Within r²SCAN+SOC, C3H4N4O2 (space group No. 14) is found to have a valence spin splitting of 0.00 meV, a valence spin splitting coefficient α of 0.00 eV Å, a conduction spin splitting of 0.00 meV and a conduction spin splitting coefficient α of 0.00 eV Å.
U2ScCs3Te6 (space group No. 12) was studied in r²SCAN+rVV10, where its mean Bader basin volume (Cs) equals 40.1 Å³, its mean Bader basin volume (Sc) equals 12.5 Å³, its mean Bader basin volume (U) equals 24.8 Å³ and its mean Bader basin volume (Te) equals 48.4 Å³.
Within r2SCAN meta-GGA, VAmS3 (space group No. 62) is found to have a site moments (Am) of 6.11 μB and a site moments (V) of 1.57 μB.
Within r2SCAN meta-GGA, ZnZrHf2 (space group No. 99) is found to have a shear modulus of 51.6 GPa, a Young's modulus of 134 GPa, a Poisson ratio of 0.30, a density of 10.4 g/cm³, a hydrostatic bulk modulus of 109 GPa and a universal anisotropy index of 1.7.
CmSb5O12 (space group No. 166) was studied in r2SCAN meta-GGA, where its mean Bader charge (Cm) equals 2.25 e, its mean Bader charge (Sb) equals 2.68 e and its mean Bader charge (O) equals -1.30 e.
ThTl2F6 (space group No. 189) was studied in r²SCAN shifted to the HSE06 gap, where its refractive index at long wavelengths equals 1.79, its electronic permittivity equals 3.20, its refractive index at 589 nm equals 1.82, its birefringence at long wavelengths equals 0.031, its birefringence at 589 nm equals 0.041 and its Abbe number equals 34.
Within r²SCAN+rVV10, UTlLiTe3 (space group No. 63) is found to have an electron mass (along c) of 3.2 m_e, an electron mass (along a) of 5.9 m_e and an electron mass (along b) of 10 m_e.
Within r2SCAN meta-GGA, InZnRh4Sc2 (space group No. 166) is found to have an electrons per atom (filled shells, In 5s) of 1.1, a band centre from the Fermi level (filled shells, In 5s) of -6.26 eV, an electrons per atom (filled shells, In 5p) of 2.2 and a band centre from the Fermi level (filled shells, In 5p) of -3.23 eV.
Ra3Ir(CN)3 (space group P63/m) was studied in r2SCAN meta-GGA, where its formation energy equals -0.68 eV/atom.
LiTlCe2S4 (space group Cmcm) was studied in r²SCAN+rVV10, where its net magnetic moment equals 0.00 μB/atom.
NaPO2F2 (space group No. 2) was studied in HSE06 hybrid DFT, where its theoretical band gap equals 7.22 eV.
AmZnPO (space group R-3m) was studied in r2SCAN meta-GGA, where its net magnetic moment equals 1.50 μB/atom.
Within r2SCAN meta-GGA, GaCu6Ge (space group No. 187) is found to have a mean Bader basin volume (Cu) of 11.7 Å³, a mean Bader basin volume (Ga) of 13.0 Å³ and a mean Bader basin volume (Ge) of 14.8 Å³.
Ca6AsP2Cl3 (space group No. 12) was studied in r²SCAN+rVV10 shifted to the HSE06 gap, where its refractive index at 589 nm (perpendicular to the ab plane) equals 2.47, its refractive index at 589 nm (along b) equals 2.63 and its refractive index at 589 nm (along a) equals 2.63.
Within r2SCAN meta-GGA, Y2NiIr3Si4 (space group P-4m2) is found to have a site moments (Ni) of 0.36 μB.
Within r2SCAN meta-GGA, CuPdLaAs2 (space group No. 119) is found to have a field gradient Vzz (La) of 1.23 ×10²¹ V/m², a field gradient's asymmetry (La) of 0.00, a quadrupole coupling size (La) of 6.15 MHz, a highest NQR line (La) of 1.32 MHz, a field gradient Vzz (Cu) of 0.93 ×10²¹ V/m² and a field gradient's asymmetry (Cu) of 0.00.
Bi3GaIn4 (space group No. 12) was studied in r²SCAN+rVV10, where its absorption of a small sphere in water (400 to 700 nm) equals 6.6 μm²/μm³ and its absorption of a small sphere in water (700 to 1350 nm) equals 1.6 μm²/μm³.
Within r²SCAN+rVV10, MoTa3Se2S6 (space group No. 44) is found to have a field gradient Vzz (Mo) of -7.46 ×10²¹ V/m², a field gradient's asymmetry (Mo) of 0.03, a quadrupole coupling size (Mo) of 3.97 MHz, a highest NQR line (Mo) of 1.19 MHz, a field gradient Vzz (Se) of -11.3 ×10²¹ V/m² and a field gradient's asymmetry (Se) of 0.67.
Within r2SCAN meta-GGA, LaNi3Ga (space group Imma) is found to have a field gradient Vzz (La) of -2.95 ×10²¹ V/m², a field gradient's asymmetry (La) of 0.26, a quadrupole coupling size (La) of 14.7 MHz, a highest NQR line (La) of 3.13 MHz, a field gradient Vzz (Ga) of -9.74 ×10²¹ V/m² and a field gradient's asymmetry (Ga) of 0.38.
Within r2SCAN meta-GGA, La2Au3ZnGe4 (space group P-4m2) is found to have a plasma frequency of 3.92 eV, a rms Fermi velocity of 7.01 ×10⁵ m/s, a resistivity times mean free path of 23.9 ×10⁻¹⁶ Ω m², a lowest plasma frequency of 2.94 eV, a highest plasma frequency of 4.32 eV and a resistivity times mean free path along best axis of 20.1 ×10⁻¹⁶ Ω m².
Within r²SCAN+U, MoMg2Li3O6 (space group No. 12) is found to have a formation energy of -2.47 eV/atom.
In2Mg2Ca2N (space group No. 141) was studied in r2SCAN meta-GGA, where its volume equals 21.4 Å³/atom.
Within r2SCAN meta-GGA, Al9Fe2Mg (space group No. 191) is found to have a plasma frequency of 2.99 eV, a rms Fermi velocity of 4.24 ×10⁵ m/s, a resistivity times mean free path of 26.1 ×10⁻¹⁶ Ω m², a lowest plasma frequency of 2.35 eV, a highest plasma frequency of 3.97 eV and a resistivity times mean free path along best axis of 15.7 ×10⁻¹⁶ Ω m².
BiSn2Mg (space group No. 11) was studied in r²SCAN+rVV10, where its states at the Fermi level per eV per atom of its element (Sn 5s) equals 0.072, its states at the Fermi level per eV per atom of its element (Sn 5p) equals 0.35, its states at the Fermi level per eV per atom of its element (Bi 6s) equals 0.021 and its states at the Fermi level per eV per atom of its element (Bi 6p) equals 0.32.